Formula & Symmetry & Method & Cell volume per atom [Å^3/atom] \\
\hline
Cu$_2$EuSi$_2$ & No. 139 & PET-OMat-S (machine-learned potential) & 16.7 \\